| Crystal | Space group | Method | Result |
|---|---|---|---|
| As₄Se₃ | R-3m | r2SCAN+rVV10 | ρ 5.55 g/cm3; decomposition energy (negative if stable) 34 meV/atom; cohesive energy 2.97 eV per atom; DOS at E_F 0.02 per eV per atom |
| HfMn₂ | P6₃/mmc | DFT (r2SCAN) | ρ 10.10 g/cm3; decomposition energy (negative if stable) 26 meV/atom; cohesive energy 4.44 eV per atom; DOS at E_F 0.69 per eV per atom |
| Al₂SnS₄ | Cccm | r2SCAN+rVV10 | ρ 3.20 g/cm3; decomposition energy (negative if stable) 35 meV/atom; cohesive energy 4.34 eV per atom |
| Ba₃Sn₂ | R-3 | DFT (r2SCAN) | ρ 4.75 g/cm3; decomposition energy (negative if stable) 68 meV/atom; cohesive energy 3.26 eV per atom; DOS at E_F 0.56 per eV per atom |
| SiXe₁₅N₁₆H₁₆O₄₈F₃₂ | Cm | r2SCAN+D4 | ρ 3.22 g/cm3; decomposition energy (negative if stable) 195 meV/atom |
| Heusler ScNi₂Sn | Fm-3m | DFT (r2SCAN) | ρ 7.80 g/cm3; decomposition energy (negative if stable) 5 meV/atom; cohesive energy 4.68 eV per atom; DOS at E_F 0.57 per eV per atom |
| Pd₇Se₂ | P2₁/c | r2SCAN+rVV10 | ρ 10.70 g/cm3; decomposition energy (negative if stable) 13 meV/atom; cohesive energy 4.24 eV per atom; DOS at E_F 0.46 per eV per atom |
| Ti₂Ta₂NbC₅ | R3m | DFT (r2SCAN) | ρ 9.41 g/cm3; decomposition energy (negative if stable) 40 meV/atom; cohesive energy 7.79 eV per atom; DOS at E_F 0.29 per eV per atom |
| paraelectric LaGeBO₅ | - | DFT (r2SCAN) | ρ 5.16 g/cm3; decomposition energy (negative if stable) 7 meV/atom; cohesive energy 6.26 eV per atom |
| Bi₁₆Ni₇TiO₄₈ | C2/m | r2SCAN+U | ρ 8.28 g/cm3; decomposition energy (negative if stable) 22 meV/atom; DOS at E_F 0.06 per eV per atom |
| YMgRhIn3 | Pmma | DFT (r2SCAN) | ρ 7.16 g/cm3; decomposition energy (negative if stable) -19 meV/atom; cohesive energy 3.67 eV per atom; DOS at E_F 0.32 per eV per atom |
| Li2Ag5Cd5 | P3m1 | r2SCAN+rVV10 | ρ 8.68 g/cm3; decomposition energy (negative if stable) 16 meV/atom; cohesive energy 2.28 eV per atom; DOS at E_F 0.27 per eV per atom |
| Th3RuTe2 | C2/m | DFT (r2SCAN) | ρ 9.45 g/cm3; decomposition energy (negative if stable) -16 meV/atom; cohesive energy 5.89 eV per atom; DOS at E_F 0.68 per eV per atom |
| Y₃NiPt | P2₁/m | DFT (r2SCAN) | ρ 7.38 g/cm3; decomposition energy (negative if stable) 45 meV/atom; cohesive energy 5.24 eV per atom; DOS at E_F 0.71 per eV per atom |
| AuSn₇Ge₁₆O₄₈ | C2 | DFT (r2SCAN) | ρ 5.16 g/cm3; decomposition energy (negative if stable) 101 meV/atom; cohesive energy 4.78 eV per atom |
| Si₂(CN₂)N₂ | C2 | r2SCAN+rVV10 | ρ 2.32 g/cm3; cohesive energy 6.03 eV per atom |